Calculated properties

Within r²SCAN, SrCa8Ir2 (space group C2/m) is found to have a reflectance (450 nm) of 48 %, a reflectance (550 nm) of 51 %, a reflectance (633 nm) of 55 % and a reflectance (650 nm) of 56 %. Sr2TiRuO6 (space group No. 87) was studied in r²SCAN, where its net moment equals 0.2 μB per atom. Within r²SCAN, BaCaAgF7 (space group P21/c) is found to have a shear modulus of 20.0 GPa, a Young's modulus of 53.0 GPa, a Poisson ratio of 0.32, a density of 4.64 g/cm³, a hydrostatic bulk modulus of 50.0 GPa and a universal anisotropy index of 0.98. Within r²SCAN, Ca2Pd3O8 (space group C2/m) is found to have an electron density of states mass of 4.3 m_e, an effective density of conduction states at 300 K of 2.2e+20 per cm³, a distance to the next conduction band of 0.28 eV, a hole mass of 13 m_e, a hole density of states mass of 20 m_e and an effective density of valence states at 300 K of 2.2e+21 per cm³. Na4CoO3 (space group No. 9) was studied in r²SCAN+U shifted to the HSE06 gap, where its refractive index at 589 nm (along b) equals 1.78, its refractive index at 589 nm (along c) equals 1.79 and its refractive index at 589 nm (perpendicular to the bc plane) equals 1.82. BaSrTi2O6 (space group No. 123) was studied in r²SCAN, where its hole mass (in the ab plane) equals 1.9 m_e and its hole mass (along c) equals 2.0 m_e. Within r²SCAN, LaRuSn3 (space group Pm-3n) (remark: metallic, and in good metals electrons carry most of the heat) is found to have a bulk over shear modulus of 2.56, a longitudinal sound speed of 4.16 km/s, a transverse sound speed of 2.11 km/s, a mean sound speed of 2.36 km/s, a Debye temperature of 245 K and a minimum lattice thermal conductivity of 0.56 W/(m K). Within r²SCAN+rVV10, Ba4SiAs4 (space group No. 137) is found to have a shear modulus of 20.8 GPa, a Young's modulus of 53.3 GPa, a Poisson ratio of 0.28, a density of 4.92 g/cm³, a hydrostatic bulk modulus of 40.7 GPa and a universal anisotropy index of 0.70. Mg2Nb2MoO8 (space group No. 15) was studied in r²SCAN+U, where its volume equals 11 Å³ per atom. K3NaAu2As2 (space group No. 6) was studied in r²SCAN + SOC, where its valence spin splitting equals 0.00 meV, its conduction spin splitting equals 10 meV and its conduction spin splitting coefficient α equals 0.57 eV Å. Within r²SCAN, Y5Sn11 (space group No. 71) is found to have a nearest neighbours (Sn–Sn) of 2.96 Å and a nearest neighbours (Y–Sn) of 3.10 Å. Within r²SCAN, TiRhPt3 (space group No. 12) is found to have an interband ε2 (0.5 eV) of 116, an interband ε2 (0.75 eV) of 78, an interband ε2 (1 eV) of 53, an interband ε2 (1.25 eV) of 40, an interband ε2 (1.5 eV) of 42 and an interband ε2 (2 eV) of 37. Within r²SCAN, Sr2Mg2GeSi (space group No. 99) is found to have a bulk modulus of 45 GPa. Within r²SCAN, La2Ni3PdSb4 (space group No. 115) is found to have a reflectance (450 nm) of 42 %, a reflectance (550 nm) of 48 %, a reflectance (633 nm) of 50 % and a reflectance (650 nm) of 50 %. Within r²SCAN, CaNi2In (space group Pmma) is found to have an absorption of a small sphere in water (400 to 700 nm) of 22 μm²/μm³ and an absorption of a small sphere in water (700 to 1350 nm) of 5.7 μm²/μm³. Within r²SCAN + SOC, Sr3Be2O5 (space group No. 14) is found to have a valence spin splitting of 0.00 meV, a valence spin splitting coefficient α of 0.00 eV Å, a conduction spin splitting of 0.00 meV and a conduction spin splitting coefficient α of 0.00 eV Å. Within r²SCAN+rVV10, C8H14Br2N2O2 (space group No. 14) is found to have a mean electron mass of 3.40 electron masses. Within r²SCAN, BaPd3Si2 (space group C2/m) is found to have an energy of formation of -0.7 eV per atom. Y5GaS9 (space group No. 2) was studied in r²SCAN+rVV10, where its shear modulus equals 28.5 GPa, its Young's modulus equals 72.4 GPa, its Poisson ratio equals 0.27, its density equals 3.52 g/cm³, its hydrostatic bulk modulus equals 51.9 GPa and its universal anisotropy index equals 0.35. CsMoBr6 (space group No. 15) was studied in r²SCAN+U+rVV10, where its shear modulus equals 8.2 GPa, its Young's modulus equals 20.9 GPa, its Poisson ratio equals 0.27, its density equals 4.65 g/cm³, its hydrostatic bulk modulus equals 15.4 GPa and its universal anisotropy index equals 0.15. Within r²SCAN+U, SrCaCuO3 (space group No. 44) is found to have a nearest neighbours (Cu–O) of 1.93 Å, a nearest neighbours (Ca–O) of 2.39 Å and a nearest neighbours (Sr–O) of 2.42 Å. Ti5Ga2As2 (space group No. 64) was studied in r²SCAN, where its quadrupole coupling size (As) equals 30.9 MHz and its highest NQR line (As) equals 16.6 MHz. CoNi2Pt (space group No. 123) was studied in r²SCAN, where its energy of formation equals -0.1 eV per atom. Within r²SCAN+rVV10, BaSr2Ni (space group No. 63) is found to have a quadrupole coupling size (Sr) of 14.3 MHz, a highest NQR line (Sr) of 2.39 MHz, a field gradient Vzz (Ni) of -4.35 ×10²¹ V/m², a field gradient's asymmetry (Ni) of 0.34, a quadrupole coupling size (Ni) of 17.0 MHz and a highest NQR line (Ni) of 8.68 MHz. TiTa2Mo6 (space group No. 162) was studied in r²SCAN, where its elastic constant (C11) equals 363 GPa, its elastic constant (C12) equals 166 GPa, its elastic constant (C13) equals 190 GPa, its elastic constant (C33) equals 311 GPa, its elastic constant (C44) equals 103 GPa and its elastic constant (C15) equals -17.9 GPa. Within r²SCAN, SrRh2Cu (space group No. 160) is found to have a net moment of 0.2 μB per atom. Within r²SCAN+rVV10, AgGe5Te6 (space group No. 12) is found to have an interband ε2 (3 eV) of 15 and an interband ε2 (5 eV) of 2.4. Within r²SCAN, Ni4Al3Si (space group P4/mmm) is found to have a states at the Fermi level per eV per atom of its element (Ni 3d) of 0.36, a states at the Fermi level per eV per atom of its element (Al 3p) of 0.22 and a states at the Fermi level per eV per atom of its element (Si 3p) of 0.19. elpasolite Cs2NaDyBr6 was studied in r²SCAN+rVV10, where its electron density of states mass equals 3.7 m_e, its effective density of conduction states at 300 K equals 1.8e+20 per cm³, its distance to the next conduction band equals 0.00 eV, its hole mass equals 1.8 m_e, its hole density of states mass equals 7.0 m_e and its effective density of valence states at 300 K equals 4.6e+20 per cm³. Zr5TaFe4 (space group No. 123) was studied in r²SCAN, where its states at Fermi level with spin-orbit coupling equals 0.67 per eV per atom and its cohesive energy with spin-orbit coupling equals 5.37 eV/atom. RbOsH2Cl8 (space group No. 2) was studied in r²SCAN+rVV10, where its net moment equals 0.0 μB per atom. Within r²SCAN, Pr5Mg41 (space group I4/m) is found to have a volume of 24 Å³ per atom.